{"compound": "Sr2MnO4", "space_group": "I4/mmm", "system": "+2% uniaxial strain along [110]", "method": "LAK", "largest single-site spin moment (m_max) [μB]": 2.780, "experiment": "unstrained Sr2MnO4 (K2NiF4 type, I4/mmm): ordered moment 2.42 μB (for Mn, along c, neutron diffraction)"}
{"compound": "tetragonal La2RuAlO6", "space_group": "P4/mmm, No. 123", "method": "r²SCAN+rVV10", "remark": "doubtful", "largest single-site spin moment (m_max) [μB]": 0.753}
{"compound": "CuCl2", "system": "sheet", "method": "WC", "largest single-site spin moment (m_max) [μB]": 0.057}
{"compound": "hexagonal Y2MnCoO6", "space_group": "P-6m2, No. 187", "method": "HSE06", "remark": "not the ground state", "largest single-site spin moment (m_max) [μB]": 3.235}